Relaxed structures from a DFT study of an ordered monolayer of the carboxylic acid C13H26O2 (R-COOH → RCOO* + ½ H2, R = dodecyl) on bare Nb(110)

They can include metastable forms, forms that only their symmetry keeps from distorting, and reference structures, such as a clean host or a free molecule. Many lattices were held, and may come from another functional. Learned potentials proposed many of the starting structures, and made any amorphous part.

A slab (28 Nb atoms), relaxed in rev-vdW-DF2 with the first 14 atoms held:
28
Lattice="-9.509 2.6895 0 -0.9509 -5.3791 0 0 0 42" pbc="T T F"
Nb -2.853 -4.034 1
Nb -9.509 -1.345 1
Nb -6.656 -1.345 1
Nb -3.804 -1.345 1
Nb -0.951 -1.345 1
Nb -7.607 1.345 1
Nb -4.754 1.345 1
Nb -7.607 -2.69 3.329
Nb -4.755 -2.69 3.329
Nb -1.902 -2.69 3.329
Nb -8.558 0 3.329
Nb -5.705 0 3.329
Nb -2.853 0 3.329
Nb 0 0 3.329
Nb -2.851 -4.035 5.667
Nb -9.508 -1.344 5.669
Nb -6.655 -1.344 5.668
Nb -3.802 -1.345 5.667
Nb -0.949 -1.345 5.668
Nb -7.606 1.346 5.668
Nb -4.753 1.344 5.667
Nb -10.458 -2.689 7.88
Nb -7.604 -2.689 7.88
Nb -4.752 -2.689 7.879
Nb -1.9 -2.689 7.882
Nb -8.555 0.002 7.881
Nb -5.701 0 7.88
Nb -2.85 0 7.88
